clean Ir(111), surface Ir atom (bonded to 9 Ir, and to C and Al of the adsorbate; 0.2 Å above the adsorbate-free surface's top heavy atom) beside intact adsorbed AlMe2Cl, adsorbed at an areal density of 0.98/nm² | PBEsol ΔSCF on r²SCAN+rVV10 geometries (remark: its lab check passed, but had no case like this; partly dissociated, with a bond stretched by over 18%) | binding energy E_b of the iridium 4f7/2 level with respect to the Fermi energy after calibration to one experimental line 60.53 eV | Ir 4f7/2 core-level shift with respect to the substrate line -0.28 eV